Task: estimate the optB88-vdW//r²SCAN+rVV10 result for the reaction Ru(tmm)(CO)3 → RuC7H6O3* (in which its C bonds to the surface's O; Ru(tmm)(CO)3 = tricarbonyl(trimethylenemethane)ruthenium) on bare amorphous HfO2 (1.19 nm² cell) (remark: r2SCAN+rVV10 missed its lab check on barriers; one patch of a glass that a learned potential made; the adsorbed molecule has a nearly broken bond).
Answer: activation energy from the adsorbed state 0.30 eV